Simulation summary

formula, system, functional, remark, C_Q (e²qQ/h) of ¹⁷O [MHz]
a-InGaZnO4 at a low density of 5.53 g/cm³, "O atom (bonded to 3 Ga at 1.85 to 1.93 Å), pristine structure from quench run 3", HSE06 on r2SCAN geometries, such values missed their lab check; a learned potential made the glass, 6.18